tetragonal Mn2B (I4/mcm) was studied in r2SCAN, where its spectral reflectance R(λ) at 450 nm equals 53 %, its spectral reflectance R(λ) at 550 nm equals 57 %, its spectral reflectance R(λ) at 633 nm equals 56 % and its spectral reflectance R(λ) at 650 nm equals 56 %.
Zr₄Rh₇Ga₆ (Im-3m) was studied in r2SCAN, where its spectral reflectance R(λ) at 450 nm equals 55 %, its spectral reflectance R(λ) at 550 nm equals 60 %, its spectral reflectance R(λ) at 633 nm equals 53 % and its spectral reflectance R(λ) at 650 nm equals 53 %.